We ran AM05 on trigonal radium calcium antimonide (RaCa<sub>2</sub>Sb<sub>2</sub>) (No. 164) and found that its computed largest spacing between adjacent energy levels near the Fermi level is 1.318 eV and its computed ε(lowest unoccupied) − ε(highest occupied) is 1.318 eV.

When a neutral Cu vacancy defect in rhombohedral Cr<sub>3</sub>Cu<sub>2</sub>SbS<sub>8</sub> (No. 166) (28-atom cell, from the pure elements) is calculated with r²SCAN+rVV10 (remark: doubtful: it includes the strain energy of another functional's geometry), the formation energy E<sub>f</sub> is 1.40 eV.

We ran EAM (force field) on tetragonal CoPt<sub>2</sub>Pd intermetallic (No. 123) and found that its compression modulus is 252 GPa.

We ran PET-MAD-S 1.6 (machine-learned potential) on tetragonal W<sub>4</sub>Rh<sub>5</sub>Zn intermetallic (No. 123) and found that its isotropic shear modulus μ (Hill approximation) is 109.2 GPa, its Hill Young's modulus E<sub>H</sub> is 285.6 GPa, its elastic stiffness coefficient c<sub>11</sub> is 485.0 GPa, its elastic stiffness coefficient c<sub>12</sub> is 91.81 GPa, its elastic stiffness coefficient c<sub>13</sub> is 186.4 GPa and its elastic stiffness coefficient c<sub>33</sub> is 337.4 GPa.

We ran r²SCAN+SOC on trigonal PtPd<sub>2</sub>Ag<sub>3</sub> intermetallic (No. 164) (remark: doubtful) and found that its electronic DOS in a window of about ±0.4 eV centered on the Fermi energy is 0.591 states/eV per atom.

We ran PET-OMAD-S (machine-learned potential) on orthorhombic Bi<sub>3</sub>Sc<sub>8</sub>SbS<sub>4</sub> (No. 42) and found that its polycrystalline transverse sound velocity is 2.654 km s⁻¹ and its elastic Debye temperature θ<sub>D</sub> is 315.3 K.

We ran PBEsol on substitutional Al on the Pb site (site 1 of 8) in monoclinic Pb<sub>8</sub>S<sub>3</sub>Se<sub>3</sub>Te<sub>2</sub> (No. 6) (1 in 16) and found that its substitution energy is 0.21 eV.

When an orthorhombic In<sub>3</sub>P<sub>2</sub>Sb(110) slab (No. 36) (12.7 Å film) is calculated with HISS+SOC, the electron affinity χ is 3.76 eV.

We ran r²SCAN+D3(BJ) on the (110) surface of orthorhombic palladium tin phosphide (Pd<sub>7</sub>SnP<sub>2</sub>) (No. 69) (5.9 Å film) and found that its electron work function is 4.53 eV.

We ran PBEsol+D3 on the (110) surface of orthorhombic cadmium zinc selenide (Cd<sub>2</sub>ZnSe<sub>3</sub>) (No. 36) (4.1 Å film) and found that its electron affinity χ is 3.46 eV.

We ran r2SCAN on orthorhombic WPd<sub>4</sub>Au intermetallic (No. 47) and found that its formation energy is -0.09 eV atom⁻¹.

When neutral Al on the Ga site (next to 3 P and 1 Sb) in monoclinic Al<sub>2</sub>Ga<sub>4</sub>P<sub>3</sub>Sb<sub>3</sub> (No. 6) (24-atom cell, from the pure elements) is calculated with rev-vdW-DF2 (remark: doubtful: it includes the strain energy of another functional's geometry), the formation energy E<sub>f</sub> is -0.45 eV.

When a slab model of the (001) surface of MoNi<sub>2</sub> intermetallic (about 8 Å thick ({0001} on the underlying hexagonal axes), with Pt for the outermost Ni) is calculated with GAM, the computed electronic band gap is 0.00 eV.

We ran HSE06 on an orthorhombic CuAsSe<sub>2</sub>(100) slab (No. 33) (3.8 Å film) and found that its surface energy per unit area is 0.08 J/m^2.

When a tetragonal TiCrCN(110) slab (No. 99) (10.4 Å film) is calculated with HSEsol, the net spin moment is 0.60 μ_B/atom.

We ran HSE06 on monoclinic yttrium scandium oxide (Y<sub>7</sub>ScO<sub>12</sub>) (No. 6) and found that its computed electronic band gap is 4.37 eV.

We ran r²SCAN+rVV10 on the (110) surface of tetragonal Zr<sub>4</sub>CoPd intermetallic (No. 124) (9.1 Å film) and found that its electronic DOS in a window of about ±0.2 eV centered on the Fermi energy is 1.003 states/eV per atom.

When a slab model of the (010) surface of barium magnesium tetrafluoride (about 7 Å thick, with Cl for the outermost F) is calculated with HISS, the computed min. direct gap is 4.961 eV.

When a tetragonal Sc<sub>4</sub>AsS<sub>3</sub>(100) slab (No. 139) (7.8 Å film) is calculated with r²SCAN+D3(BJ)-ATM, the surface energy per unit area is 0.79 J/m^2.

We ran PBEsol on Be substituting for Si in Hf2Si (I4/mcm) (1 in 8) and found that its substitution energy is 2.17 eV.

We ran TASK on a neutral Sc interstitial in orthorhombic scandium iridium oxide (Sc<sub>3</sub>IrO<sub>7</sub>) (No. 20) (44-atom cell) (remark: not the ground state) and found that its electronic DOS in a window of about ±0.4 eV centered on the Fermi energy is 0.137 states/eV per atom, its spin polarization around the Fermi energy is -90.38 %, its total spin magnetic moment of the cell is 5 μB and its max. atomic spin moment m<sub>s</sub> is 1.013 μB.

We ran PBEsol on the (001) surface of Fe8Al2Si (C2/m) (10.6 Å film) and found that its net spin moment is 1.34 μ_B/atom.

When SrMoO3 (Imma) is calculated with PBEsol, the electronic DOS in a window of about ±0.4 eV centered on the Fermi energy is 0.369 states/eV per atom.

When a neutral In vacancy defect (4-fold site) in cubic Co<sub>3</sub>In<sub>7</sub> intermetallic (No. 229) (40-atom cell) is calculated with r2SCAN, the electronic DOS in a window of about ±0.4 eV centered on the Fermi energy is 0.475 states/eV per atom, the spin polarization around the Fermi energy is -45.82 %, the total spin magnetic moment of the cell is 14.85 μB and the max. atomic spin moment m<sub>s</sub> is 1.614 μB.